| formula | symmetry | system | theory | remark | result |
|---|---|---|---|---|---|
| PtRh4Ti5 | P4/mmm, No. 123 | (110)-oriented surface, 8.2 Å film | WC | doubtful: it includes the strain energy of another functional's geometry | surface energy γ 2.31 J m⁻² |
| Cu4CaSi3 | P4/mmm, No. 123 | neutral Cu vacancy defect, 32-atom cell, from the pure elements | HSE06 | doubtful: it includes the strain energy of another functional's geometry | formation energy E_f 1.43 eV |